| formula | case | functional | remark | desorption energy of the gaseous product [eV] |
|---|---|---|---|---|
| slab of Si(100)-(2×1) with one NH2 and one H bonded to every dimer, NH2 lining one side of the row and H the other | etch step (*Si)2(*SiH)Si(NH2) + HF(g) + HF(g) → (*Si)(*SiH)SiF(NH2) + *SiH + HF(g) (HF breaking the Si-Si back bond, with a second HF as the proton's relay), periodic slab with a lateral area of 1.18 nm² | rev-vdW-DF2//r2SCAN+rVV10 | not checked against measurements; a better way to the gas may need less | 0.36 |
| β-phase Si3N4(0001) with surface group densities of 6.0 nm⁻² (NH2) and 6.0 nm⁻² (NH) | reaction N-H* + V(NMe2)4 → N-V(NMe2)3* + HNMe2 (first ligand exchange), 1.50 nm² slab cell | ωB97M-V//r2SCAN+rVV10 | not checked against measurements; includes a rearrangement after desorption | -0.71 |
| (101) face of α-cristobalite (SiO2) bearing 4.9 single silanols (≡Si–OH) per square nanometre | reaction O-H* + InMe2(dmp) → O-InMe(dmp)* + CH4 (first ligand exchange; dmp = 3-dimethylaminopropyl), periodic cell with a 1.63 nm² cross section | r2SCAN+rVV10 | not checked against measurements; includes a rearrangement after desorption | -0.26 |
| clean rutile-type GeO2(110) | etch step *OH + *OH → *O + H2O(g) (H2O forming from OH and a neighbouring OH; once the site has reacted with 2 HCl), periodic slab with a lateral area of 1.07 nm² | r2SCAN+rVV10 | not checked against measurements; a better way to the gas may need less; sensitive to the slab's thickness | 1.98 |
| bare β-Ga2O3(010) | etch step *Ga + *OH + HBr(g) → *Ga-Br + H2O(g) (HBr turning OH into H2O; once the site has reacted with 1 HBr), 1.37 nm² cell | r2SCAN+rVV10 | not checked against measurements; includes a rearrangement after desorption; the surface is metastable, as it has a lower form | 1.37 |
| clean In0.5Ga0.5As(110) | etch step *AsH2 + *AsH → *As + AsH3(g) (AsH3 forming from AsH2 and a neighbouring AsH; once the site has reacted with 3 HCl), periodic slab with a lateral area of 1.46 nm² | r2SCAN+rVV10 | not checked against measurements; includes a rearrangement after desorption; other bonds change too; the alloy is an ordered stand-in; the product's form varies between like surfaces | -0.21 |
| TiN(111) terminated by a full NH layer at the next N lattice sites | reaction N-H* + ZrCp(NMe2)3 → N-Zr(C5H5)(NMe2)2* + HNMe2 (first ligand exchange), 0.93 nm² slab cell | RPBE//r2SCAN+rVV10 | not checked against measurements; includes a rearrangement after desorption | -1.96 |